Q: What does PBE give for Nb3 Ni1 [Pm-3n, #223]?
A: The volume per atom is 16.5 Å3/atom.

Task: estimate the PBEsol+DMFT at 600 K with a fixed double counting result for Ag1 Mn1 Zn1 [Pnma, #62] (double counting: fixed, kelvin: 600).
Answer: magnetic-ion character at the poorer band edge in DMFT, set to 0 if gapless or if a wide band determines the gap 0.0 % and average long-lived magnetic moment of the Mn atoms from DMFT 3.6 Bohr magnetons

Q: What does r²SCAN give for N4 Ta1 U3 [I4/mmm, #139]?
A: The largest local moment is 1.35 Bohr magnetons, the volume magnetization μ0M is 0.48 T, the Fermi-level spin polarization magnitude is 60 % and the FM stabilisation energy against the most favourable competing order is 5 meV per magnetic atom.

Q: What does r2SCAN+U give for Ag3 As2 Fe1 O8 [C2/m, #12]?
A: The largest local moment is 4.05 Bohr magnetons, the volume magnetization μ0M is 0.00 T and the FM stabilisation energy against the most favourable competing order is -10 meV per magnetic atom.